Within r2SCAN meta-GGA, ZrCuAu2 (space group Pmmn) is found to have a field gradient Vzz (Au) of 8.97 ×10²¹ V/m², a field gradient's asymmetry (Au) of 0.22, a quadrupole coupling size (Au) of 119 MHz and a highest NQR line (Au) of 59.8 MHz. cuprorivaite (calcium copper tetrasilicate) (at 300 K) was studied in r2SCAN meta-GGA, where its median lifetime (heat carriers along the best direction) equals 1.5 ps. Within r²SCAN with HSE06 band edges, Hf at the Ga position in β-gallia (site 4i at 0.34 0 0.19) (remark: further charges may be stable) is found to have a transition level above valence band (+1/0) of 4.15 eV. Sr$_2$Ru$_3$O$_8$ (space group No. 12) was studied in r²SCAN shifted to the HSE06 gap, where its onset of direct absorption at 10 per μm equals 2.69 eV and its direct absorption at 589 nm equals 6.0 per μm. YTiMnSi$_2$ (space group No. 119) was studied in r²SCAN+SOC, where its magnetic anisotropy constant equals 0.18 MJ/m³. Within r²SCAN+rVV10, the Mössbauer signal from 193Ir nuclei in RuIrTe$_6$ (space group No. 2) is found to have a quadrupole splitting (Ir) of 0.68 mm/s, a field gradient Vzz (Ir) of 3.98 ×10²¹ V/m² and a field gradient's asymmetry (Ir) of 0.80. Within r2SCAN meta-GGA, Ca$_5$Si$_2$Bi (space group No. 140) is found to have an energy above hull of 0.0 meV/atom, a cohesive energy of 3.51 eV/atom and a formation energy with spin-orbit coupling of -0.749 eV/atom. Within r2SCAN meta-GGA, Rb$_2$AmO$_3$ (space group No. 12) is found to have a formation energy of -2.25 eV per atom. Within HSE06+SOC, In2HfS3 (space group P21/m) is found to have a undoped Seebeck coefficient with scattering by density of states (900 K) of 7 μV/K. Ce$_4$C$_2$I$_2$Br$_3$ (space group No. 12) was studied in r²SCAN+rVV10, where its energy above hull equals 5 meV/atom. HgGaAlTe$_4$ (space group No. 82) was studied in r²SCAN+rVV10, where its field gradient Vzz (Hg) equals 2.13 ×10²¹ V/m², its field gradient's asymmetry (Hg) equals 0.00, its quadrupole coupling size (Hg) equals 19.9 MHz and its highest NQR line (Hg) equals 9.95 MHz. Within r²SCAN+SOC, Mg$_2$Ga$_2$S$_5$ (space group No. 164) is found to have a undoped conductivity over relaxation time (a, 900 K) of 0.00013 ×10¹⁸ per Ω m s and a undoped conductivity over relaxation time (c, 900 K) of 3.2e-05 ×10¹⁸ per Ω m s.